Computed values

Within HSE06, ZrTiPdIn (P4mm) (remark: doubtful: it includes the strain energy of another functional's geometry) is found to have an energy of formation of -0.4 eV per atom. Neutral Si on the Rh site in rhombohedral Rh3Y2Si (#166) (24-atom supercell) was studied in r2SCAN, where its density of states within about 0.4 eV of the Fermi level equals 0.486 states/eV per atom. Within PBEsol, monoclinic BiPt16Sb (#12) is found to have a volume of 16 Å³ per atom. cubic Al3MgPd4 (#229) was studied in AM05 (remark: doubtful: it includes the strain energy of another functional's geometry), where its energy of mixing from PdAl and PdMg in the Pm-3m structure equals -19.41 meV/atom. The (1 0 0) surface of tetragonal HoSF (#129) (3.7 Å thick layer) was studied in r2SCAN (remark: doubtful: the reference from which the result counts may be unsound), where its surface energy equals 0.1 J/m². orthorhombic AlIrO4 (#65) was studied in PBEsol, where its bulk modulus equals 241 GPa. monoclinic Mo2SSe2Te (#12) was studied in HSEsol, where its calculated smallest direct gap equals 1.707 eV. Mn substituting for Ga (site 3 of 4) in InGa4N5 (Cm) (1 in 12) was studied in HSE06, where its net spin moment of the cell equals 4 μB and its largest spin moment on one atom equals 3.740 μB. Within PBEsol, a neutral Sn vacancy (3-fold site) in Ca3Pd2Sn3 (P-1) (32-atom cell) is found to have a density of states within about 0.4 eV of the Fermi level of 0.431 states/eV per atom. Within PBEsol, the (1 0 0) surface of monoclinic GaInTe3 (#5) (6.4 Å thick layer) is found to have a calculated band gap of 0.5 eV. tetragonal WTi2Si2 (#127) was studied in PBEsol, where its lowest optical phonon at the zone centre (negative if imaginary) equals 92.05 cm⁻¹. A neutral Sn vacancy (next to 3 Ge and 1 Si) in Sn2GeSi9 (P3m1) (48-atom cell, from the pure elements) was studied in LDA (remark: doubtful: it includes the strain energy of another functional's geometry), where its defect formation energy equals 1.5 eV. The (0 1 0) surface of monoclinic Ge3SiC (#8) (3.7 Å thick layer) was studied in r2SCAN, where its electron affinity equals 4.3 eV. orthorhombic Sn5Si (#36) was studied in PET-OMat-S (machine-learned potential), where its transverse speed of sound in a polycrystal equals 1.947 km/s and its elastic Debye temperature equals 194.2 K. Sc incorporated on the Zr sublattice (site 1 of 2) in monoclinic Ta4Zr3C7 (#12) (1-in-9 replacement) was studied in HSE12, where its density of states within about 0.4 eV of the Fermi level equals 0.181 states/eV per atom. Within r²SCAN+SOC, the (1 1 0) surface of tetragonal GaCuY2 (#123) (12.1 Å thick layer) is found to have a calculated band gap of 0.0 eV.